## gas-phase dissociation WCl5(OEt) → WCl5 + OEt
PBE0-D3(BJ)//ωB97X-D3(BJ) results
remark: not checked against measurements; a structure keeps a stray imaginary mode
energy required to break the bond at T = 0 K: 2.72 eV

## the gas-phase dissociation GeH2(PMe3) → GeH2 + PMe3
ωB97M-V//ωB97X-D3(BJ) results
remark: not checked against measurements
energy required to break the bond at T = 0 K: 1.37 eV

## gas-phase dissociation SnMe3(OAc) → SnMe3 + OAc
r²SCAN-D4//ωB97X-D3(BJ) results
remark: not checked against measurements
energy required to break the bond at T = 0 K: 3.77 eV

## gas-phase dissociation SnH(OMe)3 → SnH(OMe)2 + OCH3
ωB97M-V//ωB97X-D3(BJ) results
remark: not checked against measurements
energy required to break the bond at T = 0 K: 3.22 eV